First-principles data

## Mo(110) surface reaction step MoO2Cl2(s) + BH2(s) → MoO2Cl(s) + BH2Cl(s), with (s) denoting an adsorbed surface species
rev-vdW-DF2 results
remark: this method missed its lab check; no saddle was found on the path
forward barrier on the proposed reaction coordinate, measured from the reactants adsorbed apart from each other: 1.08 eV

## reaction RhCp(CO)2* + H* → Rh(CO)2* + CpH* on Rh(111) precovered with 12.7 H per nm², slab cell with a surface area of 1.57 nm²
optB88-vdW//rev-vdW-DF2 results
remark: the same calculation in rev-vdW-DF2 missed its lab check on clean surfaces' barriers; the barrier may be too high, as the path starts above the reactants' lowest state; no saddle was found on the path
forward barrier on the proposed reaction coordinate, measured from the reactants adsorbed apart from each other: 2.27 eV

## reaction Ir(CH2CHCHCH2)(Cp)* + O* → Ir(CH2CHCCH2)(Cp)* + OH* on Ir(111)
RPBE//rev-vdW-DF2 results
remark: a lower path, on which other bonds change too, may exist; no saddle was found on the path
forward barrier on the proposed reaction coordinate, measured from the reactants adsorbed apart from each other: 0.60 eV

## AlH3Cl* + RuCl3* → RuHCl3* + AlH2Cl* step on the (100) surface of RuAl with Al termination
r²SCAN+rVV10//rev-vdW-DF2 results
remark: the same calculation in rev-vdW-DF2 missed its lab check; a bond is so stretched that an adsorbate may be little more than its pieces; the barrier may be far too high, as the path may not begin at the reactant's lowest pose; no saddle was found on the path
forward barrier on the proposed reaction coordinate, measured from the reactants adsorbed apart from each other: 0.88 eV